PBE predicts that a neutral N vacancy (site 1 of 3) in Hf4Nb2C3N3 [Pm] (24-atom cell, from the pure elements) (remark: doubtful: it includes the strain energy of another functional's geometry) has an E_f of 2.72 eV. MACE-MPA-0 (machine-learned potential) predicts that GeSiO4(100) surface [No. 65] (thickness t = 9.1 Å) has a surface energy of 1.20 J/m². LDA gives a (001) film of MgCuAl2 (about 14 Å thick) a work function φ of 4.22 eV. PBE0@PBE gives LuNaO2(001) surface [No. 141] (thickness t = 5.0 Å) a computed lowest direct bandgap of 5.087 eV. PBE+D3(BJ) predicts that a sheet of TaSnSe4 [P2/m] (2 layers) has a N(EF) of 0.429 states/eV per atom. PBE gives Pb3Cd2MgO6 [No. 44] a hole effective mass (harmonic mean over directions) of 1.019 mₑ. PET-OMAD-S+D3(BJ) (machine-learned potential) gives Sc4SbAs3Se8Te4 [R3m] a formation energy from the elements of -0.75 eV/atom. PBEsol predicts that Bi2GdO4I [No. 123] has a magnetization M of 0.88 μB/atom. PBE gives the (11-20) surface of CuPt-ordered InAlP2 [R3m] (6.0 Å film) an ionization potential of 5.59 eV. PBEsol gives the Mg_Cd defect (site 3 of 6) in Cd2SSe [No. 156] (sublattice concentration 1/18) an energy of substitution of -1.48 eV. PBE predicts that NbTa2Ti3C6(100) surface [No. 12] (thickness t = 9.3 Å) has a surface energy of 3.54 J/m². PBE predicts that Ti3CN2(10-10) surface [No. 164] (thickness t = 5.2 Å) has an average nearest-neighbor distance of 1.936 angstrom, a separation of the film's two opposite outermost atomic planes of 4.016 angstrom and a minimum nearest-neighbour distance of 1.903 angstrom. PET-OMat-S+D3(BJ) (machine-learned potential) predicts that a sheet of Al3BP4 (remark: doubtful: the cell and its end members may not have kept one structure) has an alloy formation energy referenced to the corresponding BP and AlP sheets of 138.0 meV atom⁻¹. LDA gives CdGeN2(11-20) surface [No. 160] (thickness t = 10.0 Å) an ionization potential of 5.43 eV. LDA gives a sheet of WMo2S6 [Cm] (1 layer) an ionization potential of 6.09 eV. HSE06@PBE predicts that the (0001) surface of β-Si3N4 [P63/m] (4.3 Å film) has a computed energy gap of 2.67 eV. When bulk Si3N4 (amorphous) is measured, the band gap is 5.0 eV (approximate value).